DFT results

At the DFT-PBE level, the point defect C_N in AuCa₃N (space group Pm-3m) (C doping level: 25%) shows an average DOS within approximately ±0.4 eV of the Fermi level of 0.555 states/eV per atom.
According to HSE06@PBE, the (11-20) surface plane of LaRbO₂ (space group R-3m) (5.6-Å-thick slab) has an electron affinity χ of 1.16 eV.
According to DFT (LDA), MoAl5 (space group P6322) has a theoretical band gap Eg of 0.00 eV.
At the HSE06@PBE level, Zr₃SiO₈ (space group P-43m) shows a theoretical band gap Eg of 5.92 eV.
At the DFT-PBE level, the point defect Na_Li× in MnLi₂Na₄Cl₈ (space group I4/mmm) (30-atom host supercell) shows a net spin magnetization integrated over the cell of 10 μB and a maximum site-projected spin moment of 4.382 μB.
According to revPBE, the (111) surface of CoCu3 (space group Pm-3m) (6.1 Å film) has a total magnetic moment per atom of 0.35 μB/atom.
At the DFT-PBEsol level, In2PSb (space group P3m1) shows a formation enthalpy of -0.07 eV/atom.
According to DFT-PBEsol, the (010) surface plane of PbSnSi₄Ge₆ (space group Cm) (12.2-Å-thick slab) has a WF of 4.71 eV.
According to B3LYP+D3(BJ), SiGeN₂O (space group P2₁) (remark: doubtful: it includes the strain energy of another functional's geometry) has an enthalpy of mixing ΔH_mix from the Cmc21 end members Si₂N₂O and Ge₂N₂O of 2.632 meV/atom.
At the MACE-MPA-0 (machine-learned potential) level, ordered In₀.₇₅Ga₀.₂₅P (space group Amm2) shows a bulk modulus K of 69 GPa.
At the PBE+D3(BJ) level, Bi4Se5S (space group Pm) shows a mean bond length at the S site for 3-fold coordination of 2.749 Å and a mean bond length at the Se site for 3-fold coordination of 2.941 Å.
At the DFT-PBE level, the point defect V_Si× in Ge₂SiN₄ (space group I-42d) (vs. pure elements, 28 atoms/cell) shows a defect formation enthalpy ΔHf of 9.97 eV.
According to DFT (r2SCAN), Ca4Zr4S7O5 (space group P1) (remark: doubtful: it includes the strain energy of another functional's geometry) has an enthalpy of mixing ΔH_mix from the Pnma end members CaZrO₃ and CaZrS₃ of 119.7 meV/atom.
According to optB88-vdW, the (001) surface plane of rocksalt MnO (10.8-Å-thick slab) (remark: not the ground state) has a surface energy per unit area of 0.97 J m⁻².
According to PBE0, the point defect Nb_Ti in TiBaO₃ (space group Pmm2) (biaxial ε∥ = -1% on (100), 25% Nb) (remark: doubtful) has a net spin magnetization integrated over the cell of 0.250 μB and a maximum site-projected spin moment of 0.050 μB.
According to DFT-PBEsol, the (010) surface of ScCu2InO4 (space group C2/m) (6.5 Å film) has a surface energy per unit area of 0.98 J m⁻².